amorphous oxide with a metal composition of In:Ga:Zn = 1:1:2, O atom (bonded to 3 Zn; 3.23 Å from the defect) at interstitial H (charge +1; as a hydroxyl; nearest metals Zn at 2.3 Å, Zn at 2.4 Å, Ga at 2.8 Å, Zn at 3.1 Å and Ga at 3.2 Å); r2SCAN (remark: not checked against measurements; a learned potential made the glass; without the cell's charged background, about 0.2 eV higher per unit of positive charge; with the core hole its sign may differ); initial-state O 1s core-level binding energy shift relative to the O average in the defect-free film: -0.57 eV; O 1s BE shift (initial state only, same atom, defective minus pristine): 0.16 eV
SnSSe(Se-Sn-S)/PtSe₂, halfway between AbC AcB and AbC BaC, SnSSe on top and its atoms listed from the bottom, site letters run upward, cations lowercase and anions uppercase, layers constrained to equal in-plane lattice constants; rev-vdW-DF2 (remark: not checked against measurements); ΔV (top vacuum − bottom vacuum): -245.4 mV
amorphous indium-gallium oxide (1:5 In:Ga), O atom (bonded to 1 In and 2 Ga at 1.80 to 2.18 Å), quenched structure 8, no defects; LAK on r2SCAN geometries (remark: such values missed their lab check; a learned potential made the glass; the sign means little, as η is near 1); ¹⁷O QCC (C_Q): 3.78 MHz
substitutional nitrogen (N_O) near the interface in an amorphous HfO₂-on-InGa₃Zn₂O₈ stack, both layers amorphous, 5.5 Å into the amorphous HfO2 from interface 1, at a site bonded to 4 Hf, Fermi level at the VBM of amorphous InGa3Zn2O8, against N2 molecules and O2 molecules; r2SCAN (remark: one site in one model; not checked against measurements); formation energy of the defect with charge q = 0: 5.12 eV; formation energy of the defect with charge q = -1: 6.79 eV
zinc-blende GaAs in F-43m, Si on As's site next to a vacancy of As, charge +1, spin 1/2, about Cs symmetry, nucleus: Ga with 4 As at 2.45 to 2.48 Å, 4.03 Å from the atom with the most spin; PBEsol on HSE06 geometries (remark: this charge is never the stable one; the isotropic part lacks core polarization); ⁶⁹Ga isotropic hyperfine coupling: 52.7 MHz; anisotropic part (A∥ − a_iso)/2 of the ⁶⁹Ga hyperfine interaction: 3.65 MHz
α-cristobalite SiO₂(101) with a single-silanol density of 4.9 nm⁻², band of the bend of OH bonded to Si (the highest in wavenumber of 3 such; one mode per cell) at the reacting site after the step O-H* + Si(nPr)(OMe)3 → O-Si(OMe)3* + C3H8, 1.6 nm² surface cell; PBEsol (remark: not checked against measurements; the product may have lower forms); out-of-plane IR intensity per cell: 12 km/mol
NH₂ adsorbed on hydroxylated monoclinic ZrO₂(1̄11), with 2.3 terminal OH, 2.3 bridging OH and 2.3 H₂O per nm², molecular adsorption, coverage 0.75 nm⁻²; r2SCAN+rVV10; closest bonding distance of adsorbate N to surface Zr: 2.34 Å; largest change in N–H bond distance upon adsorption: -0.006 Å
amorphous Ta2O5, reaction Ta-O + HBr → Ta-Br + H-O of one molecule with one Ta-O bond, at one 1.81 Å bond picked as typical, with the attacked Ta bonded to 5 O, and the leaving O to 2 Ta at an angle of 141° to the bond, in the product; r2SCAN+rVV10 (remark: a learned potential made the glass; other bonds change too; the molecule splits at another bond first; the attacked bond doesn't fully break; the search may have missed a lower form); partial charge of the attacked tantalum from Bader analysis: 2.83 e; Bader charge on the leaving O atom: -1.30 e; Bader effective charge of the Br atom originating from the molecule: -0.52 e; net Bader charge on the transferring H: 0.66 e
α-Al₂O₃, point defect Mo_Al, M_tot = 3 μ_B at q = 0, M_tot = 2 μ_B at q = -1; DD-r2SCAN (remark: the carrier changes its orbital on the way; such barriers missed their lab check, and real ones can be far lower); Marcus barrier for conduction-band electron capture by the 0 charge state: 0.24 eV
4H polytype SiC(112̄0), adsorbed O coverage 7.5 nm⁻² on the initially clean surface, 1.07 nm² supercell; HSE06//r2SCAN+rVV10 (remark: a rebuilt layer, which a real surface needn't reach; r2SCAN+rVV10 missed its lab check on level shifts); highest occupied state of the slab's upper half relative to the vacuum level: -5.96 eV; LUMO level of the upper half of the slab relative to vacuum: -4.02 eV
h-BN, Hᵢ-C_N, at the measured lattice, charge -1, spin 1/2, about C3v symmetry, nucleus: H with 1 C at 1.29 Å, part of the defect and with the most spin; HSE06 (remark: this charge is never the stable one); A_iso(¹H): 230 MHz; ¹H dipolar hyperfine coupling T (A∥ = a_iso + 2T): 20.9 MHz; N↑ − N↓ in the atom's Voronoi cell: 0.189 electrons; integrated s spin density inside the atomic PAW sphere: 0.060 electrons; Np↑ − Np↓ in the atom's PAW sphere: 0.011 electrons
AlN(101̄0) with one OH on each surface Al atom and one H on each surface N atom, Mo atom (bonded to 2 O and 2 Cl, and to 2 O of the surface) of intact adsorbed MoO2Cl2, coverage 1.08 × 10¹⁴ cm⁻²; r2SCAN+rVV10 (remark: the surface is metastable, as it has a lower form); length of the Mo–O bond: 1.68 Å; distance from Mo to its nearest bonded Cl neighbour: 2.36 Å; longest Mo-Cl bond distance: 2.42 Å; bond length between adsorbate Mo and surface O: 2.32 Å; z − z(top heavy atom of the adsorbate-free surface): 1.8 Å
pristine Au(111) surface, reaction SiH4 → SiH3* + H* (dissociative adsorption), 1.16 nm² supercell; r2SCAN+rVV10; Bader charge of the reacting Si atom at the transition state: 2.38 e; Bader charge of the reacting H atom at the transition state: -0.07 e
bare Cu2O(111), surface Cu atom (bonded to O, and to Cl of the adsorbate; 0.7 Å below the adsorbate-free surface's top heavy atom; Cu-O 1.85 Å, Cu-adsorbate Cl 2.10 Å) beside reacted Si(nPr)Cl3 (split into C3H7Cl2Si (on Cu and O) and Cl (on Cu)), coverage 0.81 per nm²; PBEsol ΔSCF on r2SCAN+rVV10 geometries (remark: its lab check passed, but had no case like this; another termination may be more stable; the surface is metastable, as it has a lower form; includes a rearrangement of the slab; its calibration, in a metal, may not carry over; other products may be lower; less sure for a transition metal in a compound); EB(Cu 2p3/2) (adsorbate-free surface E_vac = 0, calibrated to one experimental line): 937.69 eV
aqueous [GeCl2(OH)2]²⁻, seesaw, singlet; ωB97M-V/SMD//B3LYP-D4 with no outer waters; IAO charge on Ge: 0.68 e; mean IAO charge of the coordinated chlorine atoms: -0.76 e; mean IAO fragment charge per hydroxido ligand: -0.58 e; net atomic charge of the most positive H from IAO population analysis: 0.369 e
gaseous RuH(PF3)4, name: hydridotetrakis(trifluorophosphine)ruthenium; G0W0@ωB97X-D3(BJ)//ωB97X-D3(BJ) (remark: not checked against measurements); binding energy of occupied level 7, counted from the highest, with levels of like energy grouped: 11.3 eV; binding energy of occupied level 8, counted from the highest, with levels of like energy grouped: 12.8 eV; binding energy of occupied level 9, counted from the highest, with levels of like energy grouped: 13.7 eV; binding energy of occupied level 10, counted from the highest, with levels of like energy grouped: 14.1 eV; binding energy of occupied level 11, counted from the highest, with levels of like energy grouped: 14.2 eV; binding energy of occupied level 12, counted from the highest, with levels of like energy grouped: 14.7 eV
amorphous indium-zinc oxide (1:5 In:Zn), O atom (bonded to 2 In and 2 Zn; 3.99 Å from the defect) at an O vacancy (charge 0; the missing O was bonded to 1 In and 3 Zn; nearest metals Zn at 1.7 Å, Zn at 1.9 Å, Zn at 2.0 Å, In at 2.6 Å and Zn at 3.1 Å); r2SCAN (remark: not checked against measurements; a learned potential made the glass; it may ionize in a larger cell; with the core hole its sign may differ); initial-state O 1s core-level binding energy shift relative to the O average in the defect-free film: 0.02 eV; O 1s BE shift (initial state only, same atom, defective minus pristine): 0.23 eV
monoclinic HfO₂, Cuᵢ-Ba_Hf, charge +1, spin 1, about C1 symmetry, nucleus: Ba with 8 O at 2.38 to 3.25 Å, part of the defect, 3.16 Å from the atom with the most spin; HSE06; quadrupole coupling constant eQV_zz/h of ¹³⁷Ba: -125 MHz; quadrupolar asymmetry parameter ηQ: 0.65; N↑ − N↓ in the atom's Voronoi cell: 0.023 electrons; integrated s spin density inside the atomic PAW sphere: 0.002 electrons; Np↑ − Np↓ in the atom's PAW sphere: 0.016 electrons; integrated d spin density inside the atomic PAW sphere: 0.008 electrons
O interstitial near the amorphous Al₂O₃/amorphous InGaZn₄O₇ interface, in a-InGaZn₄O₇, 6.7 Å from interface 1, bonded to 2 O when q = +2 and to 1 Ga + 1 In + 2 Zn when q = -2; HSE06 (remark: one site in one model; this method missed its lab check); Fermi contact coupling of 17O at the atom carrying the most spin, charge state -1: -42.4 MHz
bilayer of GaSe-type Ga2SSe (Se-Ga-Ga-S from the bottom) on SnS2 sliding from AbC AccA to AbC BaaB stacking, site letters run upward, cations lowercase and anions uppercase, layers constrained to equal in-plane lattice constants; rev-vdW-DF2 (remark: not checked against measurements); in-plane lattice parameter a: 3.685 Å; change in the potential step ΔV = V(vacuum above) − V(vacuum below): -87.5 mV; switchable P_2D (half the absolute change in vertical dipole per area): 0.387 pC/m
clean (0001) surface of β-Si₃N₄, N atom (bonded to 2 C and Hf, and to Si of the surface; one of 3 alike) of intact adsorbed Hf(NEtMe)4, coverage 0.67 × 10¹⁴ cm⁻²; r2SCAN+rVV10 (remark: the surface is metastable, as it has a lower form; partly dissociated, with a bond stretched by over 18%); distance from N to its nearest bonded C neighbour: 1.49 Å; longest N-C bond distance: 1.50 Å; length of the N–Hf bond: 2.50 Å; bond length between adsorbate N and surface Si: 1.82 Å; z − z(top heavy atom of the adsorbate-free surface): 1.4 Å
amorphous In-Ga-Zn oxide (In:Ga:Zn = 1:3:6), O atom (neighbours Ga at 1.90 Å (which has 5 O), Zn at 1.91 Å (3 O), Zn at 2.08 Å (5 O), In at 2.63 Å (7 O); 2.97 Å from the defect) at interstitial H (charge -1; as H on metal; nearest metals Zn at 1.6 Å, Zn at 1.8 Å, Ga at 2.5 Å, Zn at 3.1 Å and In at 3.2 Å); LAK ΔSCF on r2SCAN geometries (remark: not checked against measurements; a learned potential made the glass; usually not the lowest form at this charge; without the cell's charged background, about 0.2 eV higher per unit of positive charge); O 1s core-level binding energy shift relative to the O average in the defect-free film: -0.78 eV
Si–Si oxidation reaction between the HO₂⁻ anion and the Si(SiH₃)(OH)₂–SiH₃ molecular cluster model of silicon in water, stepwise oxidative pathway, 1 M etchant, 4 added explicit waters; r2SCAN-D4/SMD//B3LYP-D4 (remark: this method missed its lab check; the change with temperature is unreliable); base-10 logarithm of the per-bond Eyring rate in s⁻¹ at 80 °C and an etchant concentration of 1 mol L⁻¹: 7.6
breakdown of Pt(CH₃)(CO)₂ already adsorbed on platinum (111) into Pt(CH₃)(CO)* and CO*; harmonic transition-state theory on optB88-vdW//rev-vdW-DF2 (remark: the same calculation in rev-vdW-DF2 missed its lab check on barriers; a ligand is bound by another atom than usual); log10(k1/s⁻¹), forward step, T = 200 °C: 12.3; log10(k1/s⁻¹), forward step, T = 300 °C: 12.5; log10(k1/s⁻¹), forward step, T = 400 °C: 12.6
Si(100)-(2×1), with one H on each dimer atom, band of the Mo-Cl stretch of Cl bonded to Mo (mixed with the motion of the slab's own bonds; one mode per cell) at the reacting site after the step Si-H* + MoCl5 → Si-MoCl4* + HCl, 1.2 nm² cell; r2SCAN+rVV10 (remark: not checked against measurements; the product may have lower forms; less sure, as it couples to atoms that were held); out-of-plane IR intensity per cell: 0.3 km/mol
gaseous AlMe2, name: dimethylaluminium; binary-encounter-Bethe (BEB) theory on G0W0 levels//ωB97X-D3(BJ) (remark: not checked against measurements); electron energy at which the ionization cross section peaks: 62 eV
added oxygen atom in amorphous Ru₇₂B₂₈, in one cell, at the most stable site, with nearby atoms B 1.36, Ru 1.99, Ru 2.06 Å away; r2SCAN (remark: a most stable site has a host atom moved to another place, and a lower one may have been missed; a learned potential made the glass); lowest of the three O vibrational frequencies with host atoms fixed: 174 cm-1; intermediate of the three vibrational eigenfrequencies of the O atom in a static host: 518 cm-1; highest of the three normal-mode frequencies of oxygen in a rigid host: 786 cm-1
surface reaction SiH₃N(CH₃)₂_ad → SiH₂N(CH₃)₂_ad + H_ad on Si-precovered, Si-terminated C54-TiSi₂(111) (8.8 Si_ad nm⁻²), supercell area of 1.36 nm²; RPBE//rev-vdW-DF2 (remark: it binds differently on the clean surface); ΔΔE_TS (covered − clean, each vs. gas phase): 0.89 eV
zincblende SiGe in F4̄3m, cubic, point defect Cr_Si, an ordered alloy, charge -1, spin 3/2, about C3v symmetry, nucleus: Si with 4 Ge at 2.37 to 2.41 Å, 3.87 Å from the atom with the most spin, mean of 3 alike; r2SCAN on HSE06 geometries (remark: may be spin-contaminated); N↑ − N↓ in the atom's Voronoi cell: -0.001 electrons
Pca2_1 Hf₀.₅Zr₀.₅O₂:Mg with 3.12% Mg on the cation sublattice and 1.56% compensating plus 1.56% uncompensated V_O on the O sublattice, stress-free, Zr₁₆Hf₁₅MgO₆₂ SQS supercell, one configuration; LDA (remark: not checked against measurements); tr(ε^S)/3 (static, relative): 23.5; mean optical dielectric constant: 5.47; ε11^S (static, a = long axis): 20.5; static relative permittivity εr along the b axis at constant strain: 25.4; εcc(0) at fixed strain, c being the polar axis: 24.7
H₂O₂(ads) on Mo(110) with an initial EtCp coverage of 2.3 per nm², supercell area of 1.75 nm²; rev-vdW-DF2 (remark: this method missed its lab check on clean surfaces; an adsorbed state may be short-lived); adsorption energy E_ads (negative = bound): -0.51 eV
substitutional nitrogen (N_O) near the interface in an amorphous HfO₂-on-SiO₂ stack, both layers amorphous, at a depth of 1.3 Å in amorphous HfO₂ from interface 1, 3-fold coordinated by Hf; HSE06 (remark: one site in one model; a nearby site is lower; a lower state of another sort isn't counted; includes a wider rearrangement of the stack; not converged with the cell's size; an unsure charge correction; this method missed its lab check); disproportionation energy U_eff for 2 D^q → D^(q+1) + D^(q−1), q = +4: -0.26 eV; disproportionation energy U_eff for 2 D^q → D^(q+1) + D^(q−1), q = +3: -0.44 eV